Computed values

Al2In4P3As3 [Pmm2], point defect V_In^{0} (site 4 of 4), 24-atom cell
functional: r2SCAN
average outward breathing displacement of the defect's nearest neighbours: -0.776 angstrom
largest host-atom relaxation distance: 2.531 angstrom